Calculations on hP12-WB₂ with PBEsol yield a density of states N(E) averaged over approximately EF ± 0.4 eV of 0.270 states/eV per atom.

Calculations on Cr substituting for Mo in MoTaTe4 in P-6m2 (1 in 4) with rev-vdW-DF2 (remark: doubtful: the cells may differ in a second way, such as a distortion that only some of them made, so their differences needn't come from the stated change) yield a density of states N(E) averaged over approximately EF ± 0.4 eV of 0.450 states/eV per atom.

With MS2, we obtain for a B substitutional on N (B_N) (next to 4 Nb and 2 Ti) in NbTiCN in I4̄m2, no. 119 (25% B-doped) a density of states N(E) averaged over approximately EF ± 0.4 eV of 0.315 states/eV per atom.

With PBE, we obtain for a F substitutional on C (F_C) in Nb₂TaCN₂ in P3m1, no. 156 (1 out of 4) (remark: doubtful) a density of states N(E) averaged over approximately EF ± 0.4 eV of 0.209 states/eV per atom.